DFT results

Crystal  Symmetry  Case  Functional  Remark  Result
Ta3B4  No. 71  spin-orbit: if heavy  Ziman's formula (on r2SCAN's electron-phonon coupling, with PBEsol's spin-orbit correction)  -  phonon-limited TCR at 300 K (r2SCAN, including any SOC correction) 0.442 % per K
Ru3Ge4Sb3  No. 229  -  DFT (r2SCAN)  -  heat of formation -0.15 eV/atom
sodalite-type Mg4P6N12S  -  -  r2SCAN, quasi-harmonic to first order  -  r²SCAN orientation-averaged coefficient of linear thermal expansion at 300 K 2.7 ppm/K; linear thermal expansivity α averaged from 300 K to 1000 K using the r2SCAN meta-GGA 4.3 ppm/K; r2SCAN-calculated mean Grüneisen constant at 300 K 0.63; r2SCAN thermal pressure coefficient at 300 K 1.22 MPa/K
PbO  R3  -  r2SCAN with the gap of HSE06, with independent particles  -  k_film(248 nm) 1.34; n_film(248 nm) 2.64
Li2BeSi5  No. 19  -  DFT (r2SCAN)  -  theoretical band-gap energy 0.22 eV
Sc4GaGe3O4 (11-22) surface  No. 156  -  DFT (r2SCAN)  perhaps lowered by a distortion  γ_surf 0.91 J m-2
Cd3TeO6  R-3  -  hybrid DFT (HSE06)  -  theoretical band-gap energy 2.47 eV
V6CoGa  No. 200  -  DFT (PBEsol)  -  logarithmically averaged phonon energy ħω_log 23.6 meV; clean-limit London penetration depth 95 nm; clean-limit coherence length 7 nm; spread of SC gap Δ(k) over the FS 27 %; product λ⟨ω²⟩ of EPC constant and mean square phonon frequency 659 meV²
ZnBeO2  No. 122  temperature: 300, mass of: Be, mass: 65.4  Boltzmann equation in r2SCAN, with Be's mass set to 65.4  -  coherence fraction κC/(κP + κC) at 300 K from r2SCAN BTE calculations with one element's mass modified 1.36 %; four-phonon scattering fraction for heat-carrying modes at 300 K from the Boltzmann transport equation with r2SCAN and an altered atomic mass for one element 4.3 %; phonon mean free path at 50% cumulative lattice thermal conductivity at 300 K (BTE, r2SCAN, one element's mass changed) 139.0 nm; BTE-calculated LTC along the a axis at 300 K using r2SCAN with one element assigned a different mass 31.73 W m⁻¹ K⁻¹; κl,b (300 K, BTE, r2SCAN, mass substitution on one element) 31.73 W m⁻¹ K⁻¹; lattice thermal conductivity along the c axis at 300 K (BTE, r2SCAN, one element's mass modified) 26.00 W m⁻¹ K⁻¹
KSi2P3  C2/c  temperature: 300  Boltzmann equation in r2SCAN  -  average lattice thermal conductivity at 300 K (r2SCAN) 2.67 W m⁻¹ K⁻¹; worst-direction phonon thermal conductivity kph at 300 K (Boltzmann transport, r2SCAN) 0.85 W m⁻¹ K⁻¹; max/min LTC anisotropy at 300 K (DFT-r2SCAN + BTE) 4.28; average phonon broadening relative to mode frequency at 300 K from the BTE with the r2SCAN functional 1.51 %; fractional contribution of intermode tunnelling to κph at T = 300 K from the phonon Boltzmann equation in r2SCAN 14.17 %
In2SiS  No. 156  -  DFT (r2SCAN)  -  theoretical density 4.37 g/cm³; energy relative to competing phases 162 meV/atom; E_coh per atom 3.30 eV/atom; N(EF) 0.16 per eV per atom
YTaB4  No. 55  -  r2SCAN, with independent particles  -  k_film(365 nm) 2.30; n_film(365 nm) 2.79
Cd2Zn3InGa4As5S5  No. 25  -  DFT (r2SCAN)  -  theoretical density 4.92 g/cm³; energy relative to competing phases 29 meV/atom; E_coh per atom 3.12 eV/atom
Na8Pd4TeS7  No. 1  -  HSE06 with spin-orbit coupling  -  proportion of conduction band edge spin polarization along one axis, HSE06 hybrid functional 88 %; HSE06 spin splitting at the conduction band minimum 0.000 meV; HSE06 band gap including spin-orbit coupling 1.78 eV; HSE06 share of the spin texture along one axis near the VBM 78 %; VBM spin splitting (HSE06) 0.000 meV; HSE06 linear spin-splitting constant α_VBM 0.08 eV Å
MgRuN2  No. 33  -  hybrid DFT (HSE06)  -  theoretical band-gap energy 0.00 eV
Pb2Se5  No. 5  carriers: electrons, level: amset-hse06, length: 12, thickness: 3, oxide: 0.7, gates: 2, supply: 0.6, off: -8, permittivity: 27  a transistor's simulation (drift-diffusion, with an input set by hand)  with a chosen input  nFET on-current Ion 883 μA/μm; n-FET subthreshold swing 68 mV per decade; n-channel DIBL coefficient 50 mV/V
GaS  No. 166  -  DFT (r2SCAN)  -  net magnetization 0.00 Bohr magnetons per atom
VB4  Pnnm  -  r2SCAN, with independent particles  -  k_film(365 nm) 2.42; n_film(365 nm) 2.42
Au3TaTe4  No. 215  temperature: 900, carriers: electrons, doping: 19  DFT (r2SCAN)  -  AMSET n-type PF_best/PF_worst at 900 K and the optimal doping for the best axis 1.0; ZT at optimal n-type doping (T = 900 K, assumed κL) 1.04; conduction-band deformation potential 0.9 eV; electronic dielectric constant supplied to AMSET 9.6
Hf2WC3  No. 166  -  DFT (r2SCAN)  -  heat of formation -0.67 eV/atom
PbMnO3  P63/mmc  -  r2SCAN+U  -  theoretical band-gap energy 1.74 eV
MgHf3B8 (11-21) surface  No. 191  -  DFT (r2SCAN)  -  γ_surf 2.93 J m-2
Pt5InBi  No. 123  -  DFT (r2SCAN)  -  heat of formation -0.27 eV/atom
Ra2AuP  Fm-3m  temperature: 300  r2SCAN+rVV10  -  κL along c at 300 K (r2SCAN-BTE) 1.40 W m⁻¹ K⁻¹